{"compound": "Th2KTe2Se", "space_group": "P-3m1, trigonal", "method": "DFT (r2SCAN)", "formation energy [eV/atom]": -1.57}
{"compound": "Ba3SrHf4O12", "space_group": "Im-3m", "system": "no spin", "method": "DFT (r2SCAN)", "formation energy [eV/atom]": -3.67}
{"compound": "WV2", "space_group": "P-3m1, trigonal", "method": "DFT (r2SCAN)", "formation energy [eV/atom]": -0.06}
{"compound": "PdK2Sb2", "space_group": "Cmcm, orthorhombic", "method": "r2SCAN+rVV10", "formation energy [eV/atom]": -0.45}
{"compound": "Ga4Ni8Fe2TiGe", "space_group": "P4/mmm, tetragonal", "method": "DFT (r2SCAN)", "formation energy [eV/atom]": -0.32}
{"compound": "SnFe4Sb3", "space_group": "Amm2, orthorhombic", "method": "DFT (r2SCAN)", "formation energy [eV/atom]": 0.09}
{"compound": "ordered In0.2Ga0.8Sb", "space_group": "Imm2, orthorhombic", "method": "hybrid DFT (HSE06)", "formation energy [eV/atom]": -0.24}
{"compound": "ordered Ga0.5Al0.5GeTe0.5Se0.5", "space_group": "R3m, rhombohedral", "method": "r2SCAN+rVV10", "formation energy [eV/atom]": -0.41}
{"compound": "CsZr8W44Bi8", "space_group": "P4/mmm", "method": "r2SCAN+rVV10", "formation energy [eV/atom]": -0.05}
{"compound": "Ga2Zn2S5", "space_group": "P1, triclinic", "method": "DFT (r2SCAN)", "formation energy [eV/atom]": -0.89}
{"compound": "Zr5HgN4", "space_group": "R-3m, rhombohedral", "method": "revTPSS", "formation energy [eV/atom]": -1.54}
{"compound": "ZrCu2Si2", "space_group": "Cmcm", "method": "DFT (r2SCAN)", "formation energy [eV/atom]": -0.41}